DFT results

Calculations on Zn3PF3 (I4mm) with r²SCAN+rVV10 yield a magnetic moment of 0.00 μB/atom.